| crystal | space group | method | remark | energy of mixing ΔE_mix (reference states: CdHg3S3Se and CdMg3S3Se, both in space group Amm2) [meV atom⁻¹] |
|---|---|---|---|---|
| Hg2MgCdS3Se | Pm | optB88-vdW | doubtful: it includes the strain energy of another functional's geometry | 5.583 |